Calculated properties

SbSc3Te6, two-dimensional (2D) nanosheet; PET-OMAD-S (machine-learned potential) (remark: doubtful: the cell and its end members may not have kept one structure); mixing enthalpy ΔH_mix with respect to Sc2Te3 and Sb2Te3 in the same 2D structure: -1.489 meV/atom